1. CuBiOTe (P4/nmm), under uniaxial strain of +0.75% in the [100] direction: PBEsol density of states within about 0.2 eV of the Fermi energy 0.100 states/eV per atom, strain energy 0.303 meV atom⁻¹, uniaxial normal stress (compression negative) 0.701 GPa
2. HfNbMo<sub>2</sub>C<sub>4</sub> (Cmmm): HSE03 density of states within about 0.2 eV of the Fermi energy 0.392 states/eV per atom
3. Hf<sub>2</sub>Ru (I4/mmm): SCAN density of states within about 0.2 eV of the Fermi energy 0.927 states/eV per atom, average band velocity magnitude at E<sub>F</sub> 3.622 10⁵ m/s
4. BaAlAgGe<sub>2</sub> (I-4m2), at the lattice parameters of BaMgAgGe<sub>2</sub>: BEEF-vdW density of states within about 0.2 eV of the Fermi energy 0.471 states/eV per atom
5. CrB<sub>4</sub> (Immm), under uniaxial strain of +1.6% in the [100] direction: revTPSS density of states within about 0.2 eV of the Fermi energy 0.127 states/eV per atom
6. Zr<sub>2</sub>InN (P6<sub>3</sub>/mmc), +0.75% biaxial strain parallel to (0001): WC density of states within about 0.2 eV of the Fermi energy 0.429 states/eV per atom
7. L12 Pd<sub>3</sub>Au: PBEsol density of states within about 0.2 eV of the Fermi energy 1.352 states/eV per atom, direction-averaged ω<sub>p</sub> 6.499 eV, orientation-averaged ρλ product 6.380 10⁻¹⁶ Ω m²
8. LiAgPtSn (F-43m): LDA density of states within about 0.2 eV of the Fermi energy 0.304 states/eV per atom, average band velocity magnitude at E<sub>F</sub> 10.60 10⁵ m/s, arithmetic mean of the Voigt and Reuss shear moduli 18.76 GPa, VRH-averaged elastic modulus E 53.62 GPa, c<sub>11</sub> 126.3 GPa, c<sub>12</sub> 125.8 GPa
9. Nb<sub>5</sub>Ru (P4/mmm), under uniaxial strain of -0.8% in the [100] direction: PBEsol density of states within about 0.2 eV of the Fermi energy 0.770 states/eV per atom, strain energy 0.676 meV atom⁻¹, uniaxial normal stress (compression negative) -1.547 GPa
10. Sc4CuPd3 (P4/mmm): HSE06 (remark: doubtful) density of states within about 0.2 eV of the Fermi energy 0.452 states/eV per atom
11. MnFeIn<sub>2</sub> (Fm-3m): r2SCAN density of states within about 0.2 eV of the Fermi energy 0.495 states/eV per atom, average band velocity magnitude at E<sub>F</sub> 5.557 10⁵ m/s, spin polarization near E<sub>F</sub> -52.94 %, highest spin moment of any atom 3.855 μB
12. AuSnSb<sub>2</sub> (Cmmm), at a pressure of 0.5 GPa: HSE06 (remark: doubtful) density of states within about 0.2 eV of the Fermi energy 0.410 states/eV per atom
13. ordered Ga<sub>0.5</sub>In<sub>0.5</sub>Bi (R3m): r2SCAN density of states within about 0.2 eV of the Fermi energy 0.087 states/eV per atom
14. AlLaZnIn<sub>2</sub> (I-4m2): PBEsol density of states within about 0.2 eV of the Fermi energy 0.363 states/eV per atom, direction-averaged ω<sub>p</sub> 3.509 eV, ab-plane unscreened plasma frequency 3.707 eV, bare c-axis plasma frequency ω<sub>p</sub>,c 3.075 eV, orientation-averaged ρλ product 23.98 10⁻¹⁶ Ω m², in-plane ρλ product 22.52 10⁻¹⁶ Ω m²
15. OsPdAs (F-43m): SOGGA density of states within about 0.2 eV of the Fermi energy 0.405 states/eV per atom, average band velocity magnitude at E<sub>F</sub> 7.614 10⁵ m/s, arithmetic mean of the Voigt and Reuss shear moduli 87.01 GPa, VRH-averaged elastic modulus E 232.1 GPa, c<sub>11</sub> 384.6 GPa, c<sub>12</sub> 156.8 GPa
16. ZrMoGe<sub>2</sub>Si<sub>2</sub> (C2/m): r2SCAN density of states within about 0.2 eV of the Fermi energy 0.303 states/eV per atom, direction-averaged ω<sub>p</sub> 4.828 eV, orientation-averaged ρλ product 15.90 10⁻¹⁶ Ω m²
17. RuCo<sub>2</sub>Ni<sub>2</sub> (R-3m), +1.6% biaxial strain parallel to (0001): SCAN+rVV10 density of states within about 0.2 eV of the Fermi energy 1.165 states/eV per atom, spin polarization near E<sub>F</sub> -42.91 %, highest spin moment of any atom 1.931 μB
18. WMo<sub>5</sub> (C2/m): HSE12s density of states within about 0.2 eV of the Fermi energy 0.426 states/eV per atom
19. Sc<sub>3</sub>S<sub>4</sub> (I4/mmm), +1.6% biaxial strain parallel to (100): PBEsol density of states within about 0.2 eV of the Fermi energy 0.272 states/eV per atom, strain energy 6.700 meV atom⁻¹, mean in-plane normal stress in the tension-positive convention 3.365 GPa
20. Ag2CuIn (P4/mmm): r2SCAN+rVV10 density of states within about 0.2 eV of the Fermi energy 0.274 states/eV per atom, average band velocity magnitude at E<sub>F</sub> 12.23 10⁵ m/s
21. ScNiCoIn (F-43m), at the lattice parameters of ScIrCoIn: r2SCAN density of states within about 0.2 eV of the Fermi energy 0.365 states/eV per atom, average band velocity magnitude at E<sub>F</sub> 5.222 10⁵ m/s, spin polarization near E<sub>F</sub> 35.02 %, highest spin moment of any atom 1.456 μB
22. Ta<sub>2</sub>Nb<sub>2</sub>CN (P3m1), +2% (11-20) biaxial strain, out-of-plane dimension fixed: r2SCAN+SOC density of states within about 0.2 eV of the Fermi energy 0.397 states/eV per atom, strain energy 20.28 meV atom⁻¹, mean in-plane normal stress in the tension-positive convention 11.18 GPa
23. Sc<sub>6</sub>Ga<sub>2</sub>O (Fm-3m): r2SCAN density of states within about 0.2 eV of the Fermi energy 1.039 states/eV per atom
24. TiPd<sub>2</sub>Zn<sub>3</sub> (P4mm): HSE06 density of states within about 0.2 eV of the Fermi energy 0.338 states/eV per atom, spin polarization near E<sub>F</sub> 19.49 %, highest spin moment of any atom 0.801 μB